First-principles data

Compound & Symmetry & Functional & E$_{f}$ [eV atom⁻¹] \\
\hline
Ga2Al4N3P3 & Cm & DFT-HSE06 & -0.71 \\
Al$_{5}$CoRuTa & Pmm2 & r²SCAN+rVV10 & -0.34 \\
GeO$_{4}$Zr & Pmmm & DFT-PBEsol & -2.52 \\
Ta$_{6}$W & C2/m & SevenNet-l3i5 (machine-learned potential) & -0.03 \\
ordered Mg$_{0.4}$Zn$_{0.6}$S & Imm2 & DFT-HSE06 & -1.18 \\
TaPtCu2 & Pmmn & DFT-r2SCAN & -0.29 \\
Ba$_{3}$O$_{5}$Sn & P$\bar{4}$3m & OFR2 & -2.38 \\
Y2TiNiSi2 & P-4m2 & DFT-r2SCAN & -0.75 \\